Calculated properties

## LaN(100) (Fm-3m) contacted by W(110) (Im-3m)
r²SCAN+rVV10 with HSE06 band edges results
remark: this method failed a lab check: a barrier's change between two metals on one substrate
n-SBH: -0.61 eV
p-SBH: 1.25 eV

## monolayer α-In2Se3 (octahedral In down) on a Pd(110) electrode
r²SCAN+rVV10 with HSE06 band edges results
remark: this method failed a lab check: a barrier's change between two contacts, against spectra
n-SBH: -0.21 eV
p-SBH: 1.748 eV

## R-3 MnTiO3(01-12) on Pbca HfO2(011)
r²SCAN+rVV10 with HSE06 band edges results
valence band discontinuity ΔE_v (positive if higher in MnTiO3): 1.43 eV
conduction band discontinuity ΔE_c (positive if higher in MnTiO3): -1.22 eV

## Hf3Nb on amorphous HfO2
r²SCAN results
remark: a learned potential made the glass; this method failed a lab check: effective work function on HfO₂
metal gate effective work function: 3.572 eV